hexagonal TiPdGe (space group No. 186), (10-10) surface, 10.9 Å slab
functional: PBEsol
work function: 4.8 eV

monoclinic In5Cl3I2 (space group No. 12), (010) surface, 4.8 Å slab
functional: r²SCAN
E_surf: 0.1 J m-2

monoclinic Nb5V (space group No. 12), (100) surface, 14.5 Å slab
functional: r2SCAN+SOC
remark: doubtful: it includes the strain energy of another functional's geometry
E_surf: 2.3 J m-2

orthorhombic Cs2Ca2H2ClF3 (space group No. 69)
functional: HSE06
compression modulus: 34 GPa

NbTiS2Se2 (space group C2/m)
functional: r2SCAN+rVV10
cell volume per atom: 21 A^3/atom

monoclinic AlBiS2 (space group No. 13), (110) surface, 9.6 Å slab
functional: r2SCAN+SOC
calculated band-gap energy: 0.7 eV

cubic Ti4Cu3O12 (space group No. 204), substitutional hafnium impurity at the titanium site, 1 out of 8
functional: SOGGA11
DOS near EF (about ±0.4 eV): 0.334 states/eV per atom

tetragonal ScHfPt6 (space group No. 123), neutral platinum vacancy defect (next to 4 Hf and 8 Pt), 32-atom supercell, referenced to the pure elements
functional: r²SCAN
remark: doubtful
E_f: 2.1 eV